Simulation summary

When the (100) facet of orthorhombic ordered Ge0.5Si0.5O2 (space group Pmn21) (5.6 Å thin film) is calculated with DFT (PBEsol), the ionisation energy is 8.06 eV.
We ran PBE+D3(BJ) on a sheet of VSnSe4 (space group P2/m) (1 layer) and found that its formation energy per atom is -0.33 eV atom⁻¹.
When a two-dimensional crystal of 3R-MoSe2 (3 monolayers) is calculated with PBE+D3(BJ) (remark: doubtful), the electron affinity χ is 4.07 eV.
We ran PET-OMat-S (machine-learned potential) on cubic Ni4SiGeO8 (space group F-43m) and found that its transverse sound velocity vt of the polycrystalline aggregate is 4.015 km/s and its elastic-constant Debye temperature TD is 620.8 K.
When the (11-20) facet of trigonal Cd2ZnS3 (space group P3m1) (6.1 Å thin film) is calculated with HSE06+D3(BJ), the calculated VBM–CBM gap is 2.94 eV.
When tetragonal ordered Al0.75Ga0.25Se (space group I-42m) is calculated with DFT (PBEsol), the calculated VBM–CBM gap is 0.00 eV.
When the (001) facet of zabuyelite (Li2CO3) (5.8 Å thin film) is calculated with DFT (PBEsol) (remark: doubtful: it includes the strain energy of another functional's geometry), the surface energy per unit area is 0.33 J/m2.
When the (010) facet of monoclinic Al4PAs2Sb (space group Cm) (8.1 Å thin film) is calculated with HSE06 hybrid DFT, the calculated VBM–CBM gap is 1.69 eV.